First-principles data

| compound | symmetry | functional | mean Bader basin volume (Ag) [Å³] | mean Bader basin volume (Ti) [Å³] | mean Bader basin volume (P) [Å³] | mean Bader basin volume (S) [Å³] |
|---|---|---|---|---|---|---|
| AgTiPS5 | P-1 | r²SCAN+rVV10 | 20.7 | 9.0 | 9.8 | 27.6 |